Computed values

amorphous 67SiO2·26.6ZnO·6.4Al2O3
functional: r2SCAN
remark: a learned potential made the glass
total dielectric constant (electronic + ionic): 5.92

amorphous silicon boron aluminum oxide (Si0.52B0.35Al0.13O1.76)
functional: r2SCAN
remark: a learned potential made the glass
total dielectric constant (electronic + ionic): 3.98

a-Ge-Se-As (38 at.% Se and 23 at.% As, balance Ge)
functional: r2SCAN
remark: a learned potential made the glass
total dielectric constant (electronic + ionic): 17.6

amorphous silicon aluminum yttrium oxide (Si0.52Al0.3Y0.18O1.76)
functional: r2SCAN
remark: a learned potential made the glass
total dielectric constant (electronic + ionic): 8.11

amorphous As46Ge14S40
functional: r2SCAN
remark: a learned potential made the glass
total dielectric constant (electronic + ionic): 10.1

a-LaSiON (38.9 at.% La, 4.8 at.% Si, 32.6 at.% O and 23.6 at.% N)
functional: r2SCAN
remark: a learned potential made the glass
total dielectric constant (electronic + ionic): 27.0

amorphous zinc gallium indium aluminum oxide (Zn0.33Ga0.3In0.23Al0.14O1.335)
functional: r2SCAN
remark: a learned potential made the glass
total dielectric constant (electronic + ionic): 11.5

a-Si-Zn-O (cation ratio Si:Zn = 86:14)
functional: r2SCAN
remark: a learned potential made the glass
total dielectric constant (electronic + ionic): 4.55

amorphous titanium gallium oxide (Ti0.6Ga0.4O1.8)
functional: r2SCAN
remark: a learned potential made the glass
total dielectric constant (electronic + ionic): 22.3

a-Se-S-Sb (29 at.% S and 23 at.% Sb, balance Se)
functional: r2SCAN
remark: a learned potential made the glass
total dielectric constant (electronic + ionic): 16.1

amorphous silicon boron titanium magnesium oxide (Si0.51B0.22Ti0.14Mg0.13O1.76)
functional: r2SCAN
remark: a learned potential made the glass
total dielectric constant (electronic + ionic): 5.86

amorphous zinc indium silicon oxide (Zn0.61In0.29Si0.1O1.245)
functional: r2SCAN
remark: a learned potential made the glass
total dielectric constant (electronic + ionic): 13.1

amorphous tantalum zinc oxide (Ta0.62Zn0.38O1.93)
functional: r2SCAN
remark: a learned potential made the glass
total dielectric constant (electronic + ionic): 17.6

amorphous zirconium lanthanum oxide (Zr0.54La0.46O1.77)
functional: r2SCAN
remark: a learned potential made the glass
total dielectric constant (electronic + ionic): 24.8

amorphous Hf72Sr28 oxynitride with 18% N
functional: r2SCAN
remark: a learned potential made the glass
total dielectric constant (electronic + ionic): 18.7

amorphous silicon aluminum boron phosphorus oxide (Si0.62Al0.2B0.12P0.06O1.87)
functional: r2SCAN
remark: a learned potential made the glass
total dielectric constant (electronic + ionic): 4.16

amorphous tantalum lanthanum titanium oxide (Ta0.6La0.27Ti0.13O2.165)
functional: r2SCAN
remark: a learned potential made the glass
total dielectric constant (electronic + ionic): 20.5

a-LaHfYON (19.9 at.% La, 12.2 at.% Hf, 8.5 at.% Y, 44.6 at.% O and 14.9 at.% N)
functional: r2SCAN
remark: a learned potential made the glass
total dielectric constant (electronic + ionic): 23.4

amorphous lanthanum aluminum titanium yttrium oxide (La0.39Al0.33Ti0.19Y0.09O1.595)
functional: r2SCAN
remark: a learned potential made the glass
total dielectric constant (electronic + ionic): 19.1

amorphous hafnium zirconium lanthanum oxide (Hf0.66Zr0.19La0.15O1.925)
functional: r2SCAN
remark: a learned potential made the glass
total dielectric constant (electronic + ionic): 18.1

amorphous lanthanum titanium yttrium oxide (La0.57Ti0.34Y0.09O1.67)
functional: r2SCAN
remark: a learned potential made the glass
total dielectric constant (electronic + ionic): 23.0

a-IGO (In:Ga = 63:37)
functional: r2SCAN
remark: a learned potential made the glass
total dielectric constant (electronic + ionic): 15.0

amorphous Ta54Hf31Si9Al6 oxide
functional: r2SCAN
remark: a learned potential made the glass
total dielectric constant (electronic + ionic): 15.2

amorphous zinc indium tin gallium oxide (Zn0.4In0.28Sn0.25Ga0.07O1.425)
functional: r2SCAN
remark: a learned potential made the glass
total dielectric constant (electronic + ionic): 14.4